Calculated properties

CdAl3SnAs5 (space group P1, #1) | r²SCAN+rVV10 | bulk modulus B 69 GPa
Cu2NiSi (space group P4/nmm, #129) | DFT-r2SCAN | bulk modulus B 182 GPa
Sc2Al2Si3 (space group R-3m, #166) | DFT-r2SCAN | bulk modulus B 81 GPa
TiCoGe (space group F-43m, #216) | DFT-r2SCAN | bulk modulus B 159 GPa
Y2ZnSe4 (space group R-3m, #166) | DFT-r2SCAN | bulk modulus B 59 GPa
Pt3PbSn5 (space group Imm2, #44) | DFT-r2SCAN | bulk modulus B 99 GPa
Rh3ZnGeTe (space group P4/nmm) | DFT-r2SCAN | bulk modulus B 50 GPa
TlAl7Cr8Sb8O48 (space group Cmm2, #35) | DFT-r2SCAN | bulk modulus B 229 GPa
MgTe (space group R-3) | r²SCAN+rVV10 | bulk modulus B 26 GPa
K4AgBiSe (space group Imma, #74) | r²SCAN+rVV10 | bulk modulus B 19 GPa
SrIn2Pb4 (space group P-1) | DFT-r2SCAN | bulk modulus B 37 GPa
Ag2CdGeS4 (space group Pmn2_1, #31) | DFT-r2SCAN | bulk modulus B 59 GPa
La3Mg3Ni2Al (space group P-62m, #189) | DFT-PBEsol | bulk modulus B 57 GPa
Zr3In (space group Pm-3n, #223) | DFT-r2SCAN | bulk modulus B 101 GPa
antiperovskite CoNi3N | DFT-r2SCAN | bulk modulus B 223 GPa
Nb10S16F3 (space group P3m1, #156) | r²SCAN+rVV10 | bulk modulus B 75 GPa
Mg6IrV11O36 (space group Cm, #8) | DFT-r2SCAN | bulk modulus B 78 GPa
Rb2GeBr4 (space group Pnma) | DFT-r2SCAN | bulk modulus B 11 GPa
LiSb4Te4 (space group P-3m1, #164) | r²SCAN+D4 | bulk modulus B 35 GPa
TlGaO2(OH)2 (space group Cm, #8) | r²SCAN+rVV10 | bulk modulus B 96 GPa
Ta49As6Se17 (space group Pm, #6) | r²SCAN+rVV10 | bulk modulus B 104 GPa
zinc metaarsenite (space group P2_1/c, #14) | DFT-r2SCAN | bulk modulus B 30 GPa
AlSi2C2N (space group Pmn2_1, #31) | DFT-r2SCAN | bulk modulus B 221 GPa
HfGeSe (space group P4/nmm, #129) | r²SCAN+rVV10 | bulk modulus B 121 GPa